[HSE06 ΔSCF on r2SCAN+rVV10 geometries] a-SiO₂ (4.1 OH/nm²), N atom (in C8H26N4Zr; bonded to H, 2 C and Zr; donating an H bond to O; one of 2 alike) of reacted Zr(NMe2)4 (turned into C8H26N4Zr (with H2 from the slab, on O)), coverage 0.69 per nm² (remark: not checked against measurements; one small patch, and a learned potential made the glass; the surface is metastable, as it has a lower form; other products may be lower): ΔBE(N 1s) relative to N bound to 2 C and Zr in Zr(NMe2)4(g) = 2.59 eV
[PBEsol ΔSCF on r2SCAN+rVV10 geometries] hydroxylated α-Al₂O₃(0001) slab carrying 15.3 bridging OH groups per square nanometer of surface, N atom (bonded to H, and to O of the surface; accepting 2 H bonds from O) of intact adsorbed NH, coverage 0.73 per nm² (remark: not checked against measurements; at best metastable, as a reacted form is lower; less sure, as electrons probably drifted into a level that the hole pulls down): ΔEB(N 1s) relative to N bound to 3 H in NH₃(g) = -3.27 eV